Compound  Space group  Case  Functional  Remark  Result
Zr–O bond-breaking step in the wet etching of ZrO2 (modeled by the Zr(OH)3-OZr(OH)3 cluster) by aqueous HO2⁻ with retention of the etchant's O–O bond  -  with 3 more explicit water molecules and 1 mol dm⁻³ etchant, entering group attaches to the metal first, not the most favourable route found  ωB97M-V/C-PCM//B3LYP-D4  this method missed its lab check; the metal has fewer neighbors than in many solids, so may react far more easily than its film; the metal may hold too few waters; ωB97M-V's barriers on metals are below measured ones; forms with a further bridge, which can be much lower, were left out  activation free energy at 25 °C (largest rise from the reactants or any earlier minimum) 62.0 kJ/mol
a-InGaZnO (In:Ga:Zn = 1:4:1)  -  Ga atom (neighbours O at 1.87, 1.88, 1.90, 2.01 and 2.21 Å; nearest metal Ga at 3.08 Å; 4.47 Å from the defect) at an O vacancy (charge +1; the missing O was bonded to 1 In and 2 Ga; nearest metals Ga at 1.8 Å, Ga at 2.0 Å, In at 3.1 Å, Ga at 3.2 Å and Zn at 3.3 Å)  r2SCAN  not checked against measurements; a learned potential made the glass; this method's Ga and In couplings were 30 to 70% too small in two measured radicals; the isotropic part lacks core polarization; this form is never the stable one in HSE06  isotropic ⁶⁹Ga hyperfine interaction A_iso 85.1 MHz; ⁶⁹Ga hyperfine tensor principal component with the smallest absolute value 83.0 MHz; intermediate-magnitude ⁶⁹Ga A-tensor principal component 83.6 MHz; largest-magnitude ⁶⁹Ga A-tensor principal component 88.6 MHz
polar orthorhombic (Pca21) ZrO2 with Ba on 6.25% of the cation sites and compensating vacancies on 3.12% of the O sites  -  zero stress, single Zr30Ba2O62 SQS, single domain, axis 1 ∥ long axis, axis 3 ∥ P (fluorite reference)  r2SCAN+rVV10  -  e33^clamped-ion 0.56 C m⁻²; internal-strain contribution to the piezoelectric constant e33 -2.28 C m⁻²; elastic stiffness coefficient C33, clamped-ion contribution 391 GPa
neutral Ar atom interacting with a neutral Ga atom in vacuum  -  most stable electronic state found, E = 0 for the dissociated atoms  scalar-relativistic MP2  not checked against measurements  interaction energy at a separation of 2.4 Å 0.626 eV; interaction energy at a separation of 2.6 Å 0.302 eV; interaction energy at a separation of 2.8 Å 0.129 eV; interaction energy at a separation of 3 Å 0.040 eV; interaction energy at a separation of 3.25 Å -0.009 eV
cubic CaF2  -  V_F–O_F pair, charge 0, atom: F with 4 Ca at 2.31 to 2.51 Å, 2.5 Å from the defect  PBEsol ΔSCF on r2SCAN geometries  such values missed their lab check, which had only other elements  F 1s core-electron binding energy shift (ΔCEBE) relative to the pristine lattice 0.24 eV
non-polar orthorhombic HfO2 (space group Pbcn) doped with 6.25 cat.% Sc and charge-balanced by oxygen vacancies on 1.56% of oxygen sites  -  fully relaxed Hf30Sc2O63 supercell, one special quasi-random structure  r2SCAN+rVV10  not checked against measurements  energy difference from the polar Pca2_1 phase, E − E(Pca2_1) 83.4 meV per formula unit
amorphous InGaO_x (In/Ga = 1/1)  -  O atom (bonded to 2 In and 1 Ga; 2.72 Å from the defect) at an O vacancy (charge 0; the missing O was bonded to 2 In and 1 Ga; nearest metals Ga at 1.5 Å, In at 1.7 Å, In at 2.7 Å, Ga at 3.1 Å and Ga at 3.2 Å)  r2SCAN  such values missed their lab check; a learned potential made the glass; the sign means little, as η is near 1  ¹⁷O quadrupole coupling C_Q (eQV_zz/h) -4.97 MHz; asymmetry ηQ of the quadrupole coupling tensor 0.95
rutile SnO2  P4_2/mnm  Gd_Sn defect  r2SCAN with HSE06 band edges + a polaron self-interaction correction  the host's gap may be too narrow; this method missed its lab check; 4f levels left out  transition level ε(1−/0) measured from the VBM 0.89 eV; transition level ε(1−/0) measured down from the CBM 1.97 eV
nitrogen vacancy near the a-Al2O3/a-Si3N4 interface  -  at a depth of 0.2 Å in amorphous Si3N4 from interface 2, with 2 Al and 2 Si nearest neighbors  HSE06  one site in one model; shallow levels aren't counted; the defect moves or rebonds away from this site; includes a wider rearrangement of the stack  energetically favored charge state with the Fermi level at the top of the valence band of amorphous Si3N4 3 e; thermodynamically stable charge state for EF at the a-Si3N4 CBM -1 e
a-InGaZnO (In:Ga:Zn = 2:1:1)  -  Ga atom (bonded to 4 O; 3.90 Å from the defect) at an O vacancy (charge +2; the missing O was bonded to 3 In and 1 Zn; nearest metals In at 2.1 Å, In at 2.4 Å, Zn at 2.5 Å, In at 2.8 Å and Zn at 3.1 Å)  HSE06 on r2SCAN geometries  such values missed their lab check; a learned potential made the glass; includes a lasting rearrangement of the glass  C_Q(⁷¹Ga) 15.4 MHz
Si(111), with one CH3 on each top Si atom  -  -  HSE06 ΔSCF on r2SCAN+rVV10 geometries  -  vacuum-referenced Si 2p3/2 XPS binding energy of the interior component at a depth of roughly 5 Å (calibrated to a single measured peak) 103.15 eV
the transition state of the gas-phase ligand exchange NbF5 + SiH2Cl2 → NbHF4 + SiHCl2F  -  singlet path  ωB97X-D3(BJ)  -  bond-breaking Nb···F distance 2.11 Å; Mayer bond order (MBO) of the Nb–F bond being broken 0.35; bond-breaking Si···H distance 1.65 Å; Mayer bond order (MBO) of the Si–H bond being broken 0.47; distance between the Nb and H atoms of the bond being made 1.88 Å; MBO(Nb···H) for the bond being formed 0.49
a free-standing (100) film of 6 cation layers cut from antipolar orthorhombic (Pbca) HfO2  -  indexed on a 10.0 × 5.2 × 5.0 Å cell, bare  r2SCAN+rVV10  not checked against measurements  layer-resolved ECoN averaged over both slab faces, cation layer 1 from the surface 5.4; layer-resolved ECoN averaged over both slab faces, cation layer 2 from the surface 6.8; layer-resolved ECoN averaged over both slab faces, cation layer 3 from the surface 6.9
HfO2:(Sc,Ta) in the polar Pca2₁ phase, on 6.25% and 6.25% of cation sites respectively  -  fully relaxed Hf28Sc2Ta2O64 supercell, one special quasi-random structure  r2SCAN+rVV10  not checked against measurements  isotropic aggregate bulk modulus, (KV + KR)/2 225 GPa; Hill average of the shear modulus, μH 120 GPa
β-Si3N4(0001) slab with coverages of 6.0 nm⁻² for Si-H and 6.0 nm⁻² for NH  -  reaction aniline → NHPh* + H* (by N-H scission, opening one of the surface's Si-N bonds), 1.50 nm² periodic slab, gas held at 10 Pa  transition-state theory on rev-vdW-DF2//r2SCAN+rVV10  this method missed its lab check on sticking probabilities; the product can fall back, so it assumes a further step that takes 1 s; with estimated vibrations  log10(r_net / s⁻¹) per site at 150 °C, competing reactions neglected -27.5; log10(r_net / s⁻¹) per site at 250 °C, competing reactions neglected -24.9; log10(r_net / s⁻¹) per site at 350 °C, competing reactions neglected -23.1; log10(r_net / s⁻¹) per site at 450 °C, competing reactions neglected -21.8
gas-phase SiH3⁺ formation via e⁻ + Si2H5 → SiH2 + SiH3⁺ + 2e⁻  -  -  ωB97M-V//ωB97X-D3(BJ)  not checked against measurements  0 K thermochemical threshold energy 10.28 eV